Computed values

an O vacancy with added Cl near the interface of SiO2 on the polar faces of GaN, 0.7 Å into the amorphous SiO2 from interface 1, the Ga face, (0001), of GaN against SiO2 by r²SCAN (remark: one site in one model; includes a wider rearrangement of the stack; the same calculation in HSE06 missed its lab check) -> (+1/-1) charge transition level above the VBM of GaN 2.18 eV
N vacancy with added O near the HfO2/GaN(0001) interface, 1.5 Å from the HfO2/Ga-face GaN(0001) interface (interface 1), on the GaN side by HSE06 (remark: one site in one model; its depth differs with its charge; this method missed its lab check) -> (+1/-1) charge transition level above the VBM of GaN 3.09 eV
N vacancy with added 2 H near the interface of pseudomorphic Al0.25Ga0.75N on GaN(0001), 1.0 Å into the Al0.25Ga0.75N from interface 1, the Ga face, (0001), of GaN against Al0.25Ga0.75N by HSE06 (remark: one site in one model; one charge is only metastable; this method missed its lab check) -> (+2/+1) charge transition level above the VBM of GaN -0.28 eV, (+1/0) charge transition level above the VBM of GaN 3.40 eV, (+1/-1) charge transition level above the VBM of GaN 3.30 eV
N vacancy close to the GaN(1-100)/Si3N4 interface, 1.3 Å from interface 2 in a-Si3N4, coordinated by 3 Si by HISS (remark: one site in one model; a metastable level in HSE06; the defect moves or rebonds away from this site; not converged with the cell's size; the same calculation in HSE06 missed its lab check) -> (+3/+2) charge transition level above the VBM of GaN 2.32 eV, (+2/+1) charge transition level above the VBM of GaN 2.16 eV
an O vacancy near the interface of Al2SiO5 on GaN(0001), 1.5 Å into the amorphous Al2SiO5 from interface 2, the N face, (000-1), of GaN against Al2SiO5, at a site bonded to 2 Al + 1 Si by TASK (remark: one site in one model; one charge is only metastable; the defect moves or rebonds away from this site; its rebonding leaves an atom further out short of a bond; a lower structure may be missing; the same calculation in HSE06 missed its lab check) -> (+2/+1) charge transition level above the VBM of GaN 3.99 eV
interstitial O near the interface of Al2O3 on GaN(0001), 0.2 Å into the amorphous Al2O3 from interface 2, the N face, (000-1), of GaN against Al2O3, bonded to 3 Al at charge 0, bonded to 4 Al at charge -2 by HISS (remark: one site in one model; the defect moves or rebonds away from this site; its depth differs with its charge; the same calculation in HSE06 missed its lab check) -> (0/-2) charge transition level above the VBM of GaN 2.46 eV
Al vacancy in the interfacial region of pseudomorphic Al0.5Ga0.5N on GaN(0001), Al0.5Ga0.5N side, 4.1 Å from interface 1, adjacent GaN (0001) with Ga polarity, 4 N bonded site by HSE06 (remark: one site in one model; the defect moves or rebonds away from this site; not converged with the cell's size; this method missed its lab check) -> (+4/+3) charge transition level above the VBM of GaN 0.06 eV, trap depth below the GaN conduction band edge, +4/+3 transition 3.15 eV, (+4/+3) charge transition level above the VBM of Al0.5Ga0.5N 0.33 eV, trap depth below the Al0.5Ga0.5N conduction band edge, +4/+3 transition 3.81 eV, (+3/0) charge transition level above the VBM of GaN 0.86 eV, trap depth below the GaN conduction band edge, +3/0 transition 2.35 eV